First-principles data

Formula	System	Method	Remark	Result
amorphous SiO2 with 4.1 OH per nm²	reaction O-H* + O-AlMe2* → (O)2AlMe* + CH4 (later ligand exchange; following O-H* + AlMe3 → O-AlMe2* + CH4; the grafted Al is bonded to one O and one OH of the surface), 1.45 nm² cell	ωB97M-V//r2SCAN+rVV10	not checked against measurements; one patch of a glass that a learned potential made	reaction energy (to the separated products) -0.67 eV; reaction energy (to the adsorbed products, before desorption) -1.04 eV; desorption energy of the gaseous product 0.37 eV
dissociation of adsorbed SiH4 into adsorbed SiH3 and H on Si-precovered Rh(111) (9.9 Si atoms per nm²)	slab cell with a surface area of 1.01 nm²	rev-vdW-DF2	not checked against measurements	reaction energy (each species adsorbed separately) -1.03 eV
pristine Cu(111)	reaction RuO4 → RuO3* + O* at a full inhibitor layer of 1,2,4-triazole (bound by triazole → C2H2N3* + ½ H2; 5.4 per nm²), less one molecule per cell,, in-plane cell area 1.48 nm²	rev-vdW-DF2//r2SCAN+rVV10	not checked against measurements; the inhibitors move aside, over an unknown barrier	reaction energy (from the separated reactants to the adsorbed products) -1.53 eV
surface reaction SiH3SiHSiH3_ads → SiH3SiH_ads + SiH3_ads on Mo3Si(110), Si termination	-	rev-vdW-DF2	not checked against measurements; an adsorbate has partly split	reaction energy (each species adsorbed separately) -0.82 eV
reaction BCl* + H* → HCl* + B* on Ni(111)	-	optB88-vdW//rev-vdW-DF2	not checked against measurements	reaction energy (each species adsorbed separately) 2.13 eV
pristine Mo(110)	reaction Ru(tmm)(CO)3 → C7H5O3Ru* + H* (by C-H scission; Ru(tmm)(CO)3 = tricarbonyl(trimethylenemethane)ruthenium) at a full inhibitor layer of butanal (bound by butanal → C4H7O* + ½ H2; 5.9 per nm²), less one molecule per cell,, in-plane cell area 1.54 nm²	optB88-vdW//r2SCAN+rVV10	not checked against measurements; the inhibitors move aside, over an unknown barrier	reaction energy (from the separated reactants to the adsorbed products) -0.28 eV
otherwise H-covered Si(001)-(2×1) with SB steps (rebonded)	reaction SiH2(g) → SiH2* (addition to dangling bonds; the Si atom bridges the two sites) at two neighbouring rebonded atoms at a step's foot (bare Si and bare Si), in-plane supercell area 4.73 nm²	HSE06-D3(BJ)//r2SCAN+rVV10	not checked against measurements; a structure isn't fully relaxed	reaction energy (from the separated reactants to the product) -4.12 eV
the reaction BBB* → B2* + B* on Al/Ir-terminated IrAl(110)	-	r2SCAN+rVV10//rev-vdW-DF2	not checked against measurements	reaction energy (each species adsorbed separately) 0.16 eV
reaction tmm* → CH2C(CH)CH2* + H* on Ru(0001)	tmm: trimethylenemethane	RPBE//rev-vdW-DF2	not checked against measurements	reaction energy (each species adsorbed separately) 0.33 eV
amorphous Ta2O5 surface bearing 4.7 OH groups per nm²	reaction [C2H5O]* + Ru(tmm)(CO)3 → [C2H5O]Ru(tmm)(CO)2* + CO (Ru(tmm)(CO)3 = tricarbonyl(trimethylenemethane)ruthenium) at a full inhibitor layer of ethanol (bound by EtOH + OH* → C2H5O* + H2O; 4.7 per nm²), less one molecule per cell,, in-plane cell area 1.27 nm²	optB88-vdW//r2SCAN+rVV10	not checked against measurements; one patch of a glass that a learned potential made; the slab has a lower form	reaction energy (from the separated reactants to the adsorbed products) 0.62 eV; reaction energy (from the separated reactants to the separated products) 0.83 eV
COH* → OH* + C* on Al/Sc-terminated Al3Sc(111)	-	RPBE//rev-vdW-DF2	not checked against measurements; an adsorbed atom has sunk below the surface	reaction energy (each species adsorbed separately) -1.99 eV
surface reaction CCHCHCHC_ads → CHCHC_ads + CHC_ads on TaSi2(10-12), Si termination	-	rev-vdW-DF2	not checked against measurements; the surface itself rearranges	reaction energy (each species adsorbed separately) -0.65 eV
amorphous Si3N4 with surface densities of 4.3 NH2 and 4.3 NH per nm²	reaction N-H* + GeH4 → N-GeH3* + H2, in-plane cell area 1.16 nm²	HSE06-D3(BJ)//r2SCAN+rVV10	not checked against measurements; its edge-sharing tetrahedra may be unusually reactive; one patch of a glass that a learned potential made; the slab has a lower form	reaction energy (from the separated reactants to the adsorbed products) -0.18 eV; reaction energy (from the separated reactants to the separated products) -0.04 eV; desorption energy of the gaseous product 0.13 eV
the reaction CH2CNC* → CH2C* + CN* on Ir(111)	-	r2SCAN+rVV10//rev-vdW-DF2	not checked against measurements	reaction energy (each species adsorbed separately) -0.51 eV
amorphous HfO2 surface bearing 6.7 OH groups per nm²	reaction Hf(NMe2)4 → HfC8H24N4(H)* (in which the surface's O-H bond parts, with what it took from the surface in brackets; Hf(NMe2)4 = tetrakis(dimethylamido)hafnium) at a full inhibitor layer of benzenethiol (bound by PhSH + OH* → C6H5S* + H2O; 4.2 per nm²), less one molecule per cell,, in-plane cell area 1.19 nm²	rev-vdW-DF2//r2SCAN+rVV10	not checked against measurements; one patch of a glass that a learned potential made	reaction energy (from the separated reactants to the adsorbed products) -1.45 eV
Nb(110) with 0.8 Cl per nm² on its terrace	etch step *NbOCl2 + *Cl → NbOCl3(g) (the Nb is an adatom, and takes Cl from the terrace), 1.23 nm² cell	r2SCAN+rVV10	not checked against measurements	reaction energy (to the separated products) 5.78 eV; reaction energy (to the adsorbed products, before desorption) 0.34 eV; desorption energy of the gaseous product 5.44 eV; reaction energy (to the adsorbed product in its lowest form found) 0.00 eV; desorption energy of the gaseous product (from its lowest adsorbed form found) 5.78 eV
the reaction AlH2(iPr-amd)* → AlH2* + iPr-amd* on Al/Ni-terminated NiAl(110)	iPr-amd: N,N'-diisopropylacetamidinate	optB88-vdW//rev-vdW-DF2	this method puts whole depositions too far uphill	reaction energy (each species adsorbed separately) 0.79 eV
reaction between adsorbed PtF and adsorbed H giving adsorbed Pt and adsorbed HF on Si-terminated PtSi(011) (indexed with b < a < c)	-	r2SCAN+rVV10//rev-vdW-DF2	this method puts whole depositions too far uphill	reaction energy (each species adsorbed separately) 0.85 eV
amorphous Al2O3 surface bearing 7.2 OH groups per nm²	reaction [C4H9O3P]H* + Hf(NMe2)4 → [C4H9O3P]Hf(NMe2)3* + HNMe2 (Hf(NMe2)4 = tetrakis(dimethylamido)hafnium) at a full inhibitor layer of butylphosphonic acid (bound by BuPO3H2 + OH* → PC4H10O3* + H2O; 5.4 per nm²), less one molecule per cell,, in-plane cell area 1.11 nm²	optB88-vdW//r2SCAN+rVV10	not checked against measurements; one patch of a glass that a learned potential made; the reference layer relaxed to a lower form; the slab has a lower form	reaction energy (from the separated reactants to the adsorbed products) -2.41 eV; reaction energy (from the separated reactants to the separated products) -2.04 eV
bare TiN(100) surface	reaction Mo(cht)(CO)3 → Mo(cht)(CO)2* + CO* (Mo(cht)(CO)3 = tricarbonyl(cycloheptatriene)molybdenum) at a full inhibitor layer of acetic acid (bound by AcOH → C2H3O2* + ½ H2; 5.6 per nm²), less one molecule per cell,, in-plane cell area 1.78 nm²	optB88-vdW//r2SCAN+rVV10	not checked against measurements	reaction energy (from the separated reactants to the adsorbed products) -0.30 eV
H-covered Si(001)-2×1	reaction SiH2(g) + H* → SiH3* (insertion in a surface bond) at a surface Ge atom next to Ge, 2.36 nm² cell	HSE06-D3(BJ)//r2SCAN+rVV10	not checked against measurements; a structure isn't fully relaxed	reaction energy (from the separated reactants to the product) -3.15 eV
the reaction CH3CHCH2* → CH3CCH2* + H* on Ni-terminated δ-Ni2Si(100) (axes b < a < c)	-	optB88-vdW//rev-vdW-DF2	not checked against measurements	reaction energy (each species adsorbed separately) 0.66 eV
decomposition of adsorbed Rh(CH2CHCH2)(CO)2 to adsorbed Rh(CH2CHCH2)(CO) and adsorbed CO on Al/Rh-terminated RhAl(110)	-	r2SCAN+rVV10//rev-vdW-DF2	this method puts whole depositions too far uphill	reaction energy (each species adsorbed separately) -0.46 eV
fluorosilicate glass (SiOF) with 7 atomic percent fluorine (model composition Si36F8O68)	reaction Si-O + H2O → Si-OH + H-O of one molecule with one Si-O bond, breaking one 1.63 Å bond picked so that both TS and product lie low in energy, where the target Si has 4 bonds to O and the outgoing O has 2 to Si meeting at 123°	r2SCAN on r2SCAN+rVV10 geometries	the same calculation in r2SCAN+rVV10 missed its lab check on reaction energies; the glass is a bond-switching model	reaction energy (from the free gas and the empty glass, negative if favourable) -0.28 eV